Calculated properties

HNEtMe adsorbed on bare Ir(111), not dissociated, surface concentration 0.98E14 cm-2
functional: r2SCAN+rVV10
deformation energy of the substrate: 0.11 eV
distortion energy of the adsorbate, E_dist,ads: 0.14 eV
interaction energy of the deformed adsorbate and surface: -2.00 eV
change in nonlocal dispersion energy on adsorption: -0.52 eV

gas-phase dissociative electron attachment e⁻ + InMe2(dmp) → InMe2 + dmp⁻, dmp: 3-dimethylaminopropyl
functional: ωB97M-V//ωB97X-D3(BJ)
remark: not checked against measurements
thermochemical threshold at 0 K: 3.25 eV

amorphous In-Zn-O with In:Zn = 1:2, In atom (with a share of the trapped electrons; neighbours O at 2.17, 2.20, 2.34 and 2.45 Å; nearest metal Zn at 2.68 Å; 2.53 Å from the defect) at interstitial H (charge -1; as a hydroxyl; nearest metals Zn at 2.5 Å, Zn at 2.5 Å, In at 2.5 Å, Zn at 2.6 Å and Zn at 2.8 Å)
functional: LAK ΔSCF on r2SCAN geometries
remark: not checked against measurements; a learned potential made the glass; metals trap two of the electrons, and in HSE06 such forms are almost never as stable as charge +1; without the cell's charged background, about 0.2 eV higher per unit of positive charge
In 3d core-level binding energy shift relative to the In average in the defect-free film: 0.06 eV

amorphous Ga-Zn oxide (Ga:Zn = 2:1), Ga atom (bonded to 4 O at 1.81 to 1.91 Å) (the lower in coupling of 2 such), defect-free, quenched sample 2
functional: LAK on r2SCAN geometries
remark: such values missed their lab check; a learned potential made the glass
nuclear quadrupole coupling constant C_Q of ⁷¹Ga: -18.5 MHz

Si(CH3)(OC(CH3)(CHC(CH3)(O)))(ads) on Ni(111)
functional: rev-vdW-DF2
max. C-C bond length (adsorbate): 1.51 angstrom

gas-phase ion-pair formation e⁻ + SnCp2 → SnCp⁺ + Cp⁻ + e⁻
functional: PBE0-D3(BJ)//ωB97X-D3(BJ)
remark: not checked against measurements
thermochemical threshold at 0 K: 6.12 eV

clean NiSi(010) (Pnma setting, b the shortest axis), surface Si atom (bonded to 4 Ni and Si, and to Zn of the adsorbate; 0.2 Å above the adsorbate-free surface's top heavy atom; one of 2 alike) beside reacted ZnEt2 (split into C2H5Zn (on Ni and Si) and C2H5 (on Si)), surface coverage 0.44 nm⁻²
functional: PBEsol ΔSCF on r2SCAN+rVV10 geometries
remark: its lab check passed, but had no case like this; the thin slab distorts; the surface is metastable, as it has a lower form; other products may be lower
Fermi-referenced Si 2p3/2 XPS binding energy calibrated to a single measured peak: 99.13 eV
E_B(Si 2p3/2) − E_B(substrate Si 2p3/2): -0.64 eV

a-InGaZnO4 (cooling rate 270 K/ps), H atom (neighbours Zn at 1.66 Å (which has 3 O), Zn at 1.66 Å (3 O); nearest O at 2.66 and 2.76 Å) at an O vacancy holding one H (charge -1; as H on metal; the missing O was bonded to 1 In and 3 Zn; nearest metals In at 1.6 Å, In at 1.8 Å, Zn at 2.0 Å, Zn at 3.6 Å and In at 3.9 Å)
functional: r²SCAN
remark: such values missed their lab check, which had only other elements; a learned potential made the glass; metals trap two of the electrons, and in HSE06 such forms are almost never as stable as charge +1; includes a lasting rearrangement of the glass
²H quadrupole coupling C_Q (eQV_zz/h): 0.065 MHz
electric field gradient asymmetry parameter: 0.47

clean (001) surface of C54-type TiSi2, reaction HfCl4 → HfCl3* + Cl* at a full inhibitor layer of bis(dimethylamino)dimethylsilane (bound by SiMe2(NMe2)2 → SiC4H12N* + C2H6N*; 1.3 per nm²), less one molecule per cell,, lateral cell area: 1.57 nm²
functional: rev-vdW-DF2//r2SCAN+rVV10
remark: not checked against measurements; its electronic state is in doubt; the slab has a lower form
ΔE_r for forming the adsorbed products from the non-interacting reactants: -3.44 eV

silicon carbodiimide nitride (Si2CN4) [Aea2], O interstitial, at Δμ(O) = -3.17 eV vs. the element
functional: r2SCAN with HSE06 band edges
remark: a lower state may be missing; the host itself is unstable; the chemical potentials are unsure; not checked against measurements
E_form at the VBM (q = 0): 3.65 eV
E_form at the VBM (q = -1): 6.51 eV
E_form at the VBM (q = -2): 9.32 eV
energy of defect formation with the Fermi level at the gap centre: 3.54 eV

the reaction RuH(PF3)3* → Ru(PF3)3* + H* on Al-terminated RuAl(100)
functional: harmonic transition-state theory on RPBE//rev-vdW-DF2
log10 k_f(200 °C) in s⁻¹: 6.9
log10 k_f(300 °C) in s⁻¹: 8.1
log10 k_f(400 °C) in s⁻¹: 8.9
300 °C reverse rate constant per site at unit coverages, log10(k/s⁻¹): 2.6

gaseous In(allyl)3⁺, doublet, cation of: tris(allyl)indium
functional: ωB97X-D3(BJ)
distance from the In centre to the nearest ligand C atom: 2.120 angstrom
longest centre–ligand distance r_max(In–C): 4.015 angstrom
smallest allyl-In-allyl angle: 79 degrees
largest allyl-In-allyl angle: 157 degrees

gas-phase dissociative ionization e⁻ + Si(OMe)3(OAc) → Si(OMe)3⁺ + OAc + 2 e⁻
functional: B2GP-PLYP-D3(BJ)//ωB97X-D3(BJ)
remark: not checked against measurements
thermochemical threshold at 0 K: 11.36 eV

gas-phase dissociative electron attachment e⁻ + triaz → (CH3)2CHNN + NiPr⁻, parent molecule: the neutral radical of the 1,3-diisopropyltriazenido ligand
functional: PBE0-D3(BJ)//ωB97X-D3(BJ)
remark: not checked against measurements
thermochemical threshold at 0 K: 1.62 eV

Al3Sc [Pm-3m], free-standing 0.24 nm thick (111) film, 1 atomic layer, 300 K, current along [1-21]
functional: PBEsol on rescaled r2SCAN geometries
remark: not checked against measurements
ballistic conductance per unit width at E − E_F = -0.2 eV: 3.62 G₀/nm
ballistic conductance per unit width at E − E_F = -0.1 eV: 3.11 G₀/nm
ballistic conductance per unit width at E − E_F = +0.1 eV: 1.69 G₀/nm
ballistic conductance per unit width at E − E_F = +0.2 eV: 1.71 G₀/nm

germanium (Ge), Y on a lattice site, Δμ_i = 0 for all elements, relative to the elemental phases
functional: rev-vdW-DF2 with HSE06 band edges
remark: an unsure finite-size correction; not checked against measurements
energy of defect formation with the Fermi level at the gap centre: 0.74 eV
ground-state defect charge for E_F − E_V = E_g/2: -1 e